| Compound | Space group | Method | Orbital magnetic moment of iron with spins along the a axis [μ_B] | Orbital magnetic moment of iron with spins along the b axis [μ_B] |
|---|---|---|---|---|
| Mn4FeCo3 | Immm, No. 71 | r2SCAN + SOC | 0.049 | 0.048 |